First-principles data

Task: estimate the PBEsol ΔSCF on r2SCAN+rVV10 geometries result for an Ir atom (in C6H8Ir; bonded to 4 C, and to O of the surface) of the adsorbed product of the step O-H* + Ir(MeCp)(chd) → O-Ir(chd)* + MeCpH (chd = 1,3-cyclohexadiene) on (101) surface of α-cristobalite SiO2 with a single-silanol density of 4.9 nm⁻² (adsorbed at a surface density of 0.61 × 10¹⁴ per cm²) (remark: not checked against measurements; the product may have lower forms; less sure for a transition metal in a compound).
Answer: core-level Ir 4f7/2 binding-energy shift (relative to Ir bonded to 9 C in gaseous Ir(MeCp)(chd)) 0.47 eV